First-principles data

Q: What does r²SCAN give for a Ga atom (bonded to 4 O at 1.83 to 1.92 Å) in amorphous InGaZnO4 with a low mass density of 5.24 g cm⁻³ (pristine, quenched model 6) (remark: such values missed their lab check; a learned potential made the glass; the sign means little, as η is near 1)?
A: The nuclear quadrupole coupling constant C_Q of ⁷¹Ga is 13.2 MHz and the quadrupole asymmetry parameter η is 0.93.